DFT results

crystal, space group, case, theory, remark, result
reaction Ta(CH3)3Cl2(g) + 5 AlI3(g) → Ta(s) + 3 Al(CH3)I2(g) + 2 AlClI2(g) + 5/2 I2(g), -, -, ωB97M(2) with measured sublimation enthalpies, the same calculation in ωB97M-V missed its lab check, enthalpy change of the reaction at 298 K 3.69 eV
amorphous InGaZnO4 generated with a cooling rate of 3 K/ps, -, "O atom (bonded to 2 In and 2 Ga; to 2 In and 1 Ga without the defect; 3.41 Å from the defect) at interstitial H (charge -1; as a hydroxyl; nearest metals Ga at 2.4 Å, In at 2.5 Å, Zn at 2.6 Å, In at 2.6 Å and Ga at 3.5 Å)", r2SCAN, "such values missed their lab check; a learned potential made the glass; metals trap two of the electrons, and in HSE06 such forms are almost never as stable as charge +1; includes a lasting rearrangement of the glass", C_Q (e²qQ/h) of ¹⁷O -1.55 MHz; EFG asymmetry parameter η 0.17
pristine Cu(111), -, "reaction MeSH → SMe* + H* (by S-H scission; MeSH = methanethiol), 0.88 nm² cell, gas at 10 Pa", transition-state theory on optB88-vdW//r2SCAN+rVV10, r2SCAN+rVV10 missed its lab check on sticking probabilities; assumes that the H is carried off, "log10(r_net / s⁻¹) per site at 150 °C, competing reactions neglected 3.6; log10(r_net / s⁻¹) per site at 250 °C, competing reactions neglected 3.2; log10(r_net / s⁻¹) per site at 350 °C, competing reactions neglected 2.9; log10(r_net / s⁻¹) per site at 450 °C, competing reactions neglected 2.8"
"H/Si(110) surface, H-covered everywhere but the reaction site", -, "reaction PH3(g) → PH2* + H* (dissociative adsorption) at two bonded surface atoms (bare Si and bare Si), 1.25 nm² cell", transition-state theory on RPBE//r2SCAN+rVV10, r2SCAN+rVV10 missed its lab check on barriers, "log10 k (s⁻¹) for barrier crossing from the adsorbed state, 800 °C 10.6; log10 k (s⁻¹) for barrier crossing from the adsorbed state, 1000 °C 11.0"
Ba2BiSb2, #71, "r2SCAN structure, axes a < b < c", r2SCAN + SOC + Boltzmann transport with a constant relaxation time, "the same calculation in r2SCAN missed its lab check on Hall coefficients for a constant mean free path; without dispersion, so weakly bound layers or chains may lie too far apart; a component's sign depends on the scattering that is assumed; so anisotropic that a polycrystal's value can lie far from the mean", "ordinary RH (B ∥ a, B → 0, 295 K) -8.00 ×10⁻¹⁰ m³/C; ordinary Hall coefficient for B ∥ b and ωcτ ≪ 1 at 295 K (RH < 0 for electrons) -13.8 ×10⁻¹⁰ m³/C; RH (ordinary, B → 0, B ∥ c, T = 295 K, negative if electron-like) 7.46 ×10⁻¹⁰ m³/C; low-field ordinary Hall constant at 295 K, averaged over field directions (positive if hole-like) -4.78 ×10⁻¹⁰ m³/C"
gaseous Ir(hfac)(C2H4)2, -, name: bis(ethylene)(hexafluoroacetylacetonato)iridium, binary-encounter-Bethe (BEB) theory on Hartree-Fock orbitals with an ωB97M-V threshold, not checked against measurements; Hartree-Fock's electronic state may differ from DFT's, Maxwell-averaged electron ionisation rate coefficient ⟨σv⟩ at Te = 2 eV 7e-16 m³/s; Maxwell-averaged electron ionisation rate coefficient ⟨σv⟩ at Te = 3 eV 5e-15 m³/s; Maxwell-averaged electron ionisation rate coefficient ⟨σv⟩ at Te = 5 eV 3.1e-14 m³/s; Maxwell-averaged electron ionisation rate coefficient ⟨σv⟩ at Te = 10 eV 1.7e-13 m³/s
the reaction acac* + NH3* → Hacac* + NH2* on Ru(0001), -, "Hacac: acetylacetone (enol), acac: acetylacetonate", RPBE//rev-vdW-DF2, a lower minimum lies just before the saddle, Ea relative to separately adsorbed reactants 1.14 eV
pair of neutral Co and Bi atoms in vacuum, -, "lowest electronic state found, spin-unrestricted", scalar-relativistic LDA, unlike r2SCAN's, 2M_S at R = 1 Å 0.00; 2M_S at R = 1.5 Å 0.00; 2M_S at R = 1.8 Å 0.00; 2M_S at R = 2.2 Å 2
α-quartz SiO2, -, "carbon–carbon complex (CSi–CSi), charge +1, spin 1/2, about C1 symmetry, nucleus: Si with 4 O at 1.60 to 1.66 Å, 1.66 Å from the atom with the most spin", DD-PBE0 on HSE06 geometries, -, N↑ − N↓ in the atom's Voronoi cell 0.000 electrons
"CH3NH2* -> CH3NH* + H* on RhSi(011) with the MnP structure, Si-terminated, in the b < a < c setting", -, -, harmonic transition-state theory on rev-vdW-DF2, this method missed its lab check on barriers, "log10 of the forward rate coefficient in s⁻¹ at 200 °C 6.2; log10 of the forward rate coefficient in s⁻¹ at 300 °C 7.4; log10 of the forward rate coefficient in s⁻¹ at 400 °C 8.3; log10 of the site-normalized backward rate constant in s⁻¹ at unit coverages, 300 °C 6.6; reactive sticking coefficient at 300 °C (log10) 0.0"
wurtzite Al0.83Sc0.17N with Ga on 50% of the cation sites, -, "stress-free, one quasi-random Ga24Al16Sc8N48 cell", r2SCAN+rVV10, -, longitudinal acoustic velocity along c (open circuit) 8.34 km s⁻¹
HF-assisted hydrolysis of the Si-Br bond of Si(SiH3)3-Br (cluster model of halogen-etched Si) in water, -, "3 further explicit waters, etchant at 1 mol/L, an alternative to the lowest path found, direct path with no adduct", LC-ωPBE-D3(BJ)/SMD//B3LYP-D4, this method missed its lab check, "effective activation Gibbs energy at 25 °C (maximum rise above the lowest preceding minimum, reactants included) 52.2 kJ/mol"